Simulation summary

Within r2SCAN+rVV10, C10H12O3 [P21] is found to have a nearest neighbours (H–O) of 0.98 Å, a nearest neighbours (C–H) of 1.08 Å, a nearest neighbours (C–O) of 1.22 Å and a nearest neighbours (C–C) of 1.39 Å.
Within r²SCAN, TaNb6Ge [R-3m] is found to have a nearest neighbours (Nb–Nb) of 2.80 Å, a nearest neighbours (Nb–Ge) of 2.82 Å and a nearest neighbours (Ta–Nb) of 2.82 Å.